Crystal	Functional	Remark	Hole barrier from the lower sheet into the upper [eV]
bilayer with In2Se3-tet on top of Bi2Te3	r2SCAN+rVV10 with HSE06 band edges	this method failed a lab check: barrier for holes	-0.074
bilayer with WTeSe on top of BiTeI	r2SCAN+rVV10 with HSE06 band edges	unreliable, as it has next to no gap; this method failed a lab check: barrier for holes	-0.860